DFT results

Task: estimate the r2SCAN meta-GGA result for an In atom (bonded to 6 O; 3.08 Å from the defect) at interstitial H (charge +1; as a hydroxyl; nearest metals Zn at 2.4 Å, In at 2.6 Å, In at 2.7 Å, In at 3.0 Å and In at 3.1 Å) in amorphous indium zinc oxide with an atomic In:Zn ratio of 5:1 (remark: such values missed their lab check, which had only other elements; a learned potential made the glass).
Answer: C_Q (e²qQ/h) of ¹¹⁵In -300 MHz and η (EFG) 0.27

Q: What does RPBE//rev-vdW-DF2 give for SiH₃ on tetragonal WSi₂(112), Si-terminated, precovered with N(CH₃)₂ (4.0 nm⁻²) (A = 1.24 nm²) (remark: the same calculation in rev-vdW-DF2 missed its lab check on clean surfaces; an adsorbed state may be short-lived)?
A: The change in adsorbate binding energy from the clean surface (positive = weakened, negative = strengthened) is 0.93 eV.